Simulation summary

According to r2SCAN meta-GGA, Al2Ge2Tm (01-13) in P-3m1 has a work function of 4.14 eV. At the r2SCAN meta-GGA level, OSb2Zr4 (112) in I4/mmm shows a work function of 3.91 eV. According to r2SCAN meta-GGA, Ir4SiTa (001) in P21/m has a work function of 4.85 eV. According to r2SCAN meta-GGA, Pd6SbSi (110) in Pmc21 has a work function of 4.74 eV. According to r2SCAN meta-GGA, the (001) surface of Ni3Ga2Al2 in I4/mmm (no spin) has a work function of 4.10 eV. At the r2SCAN meta-GGA level, the (013) surface of NiCuSb2 in Pmma (no spin) shows a work function of 4.48 eV. According to r2SCAN+rVV10, CsN5Zr4 (100) in Cmmm has a work function of 1.95 eV. At the r2SCAN meta-GGA level, the (0001) surface of Y2Zr7N10 in P63/mmc shows a work function of 6.48 eV.